GaS [P63mc], sheet, 1 layer
functional: HSE06@PBE
ionization energy: 6.8 eV
experiment: GaS (P63/mmc): ionisation energy = 6.5 eV

orthorhombic ordered Sn$_{0.5}$Si$_{0.5}$O$_{2}$ [Cmmm], (010) surface plane, 6.5 Å thick
functional: HSE06@PBE
ionization energy: 8.9 eV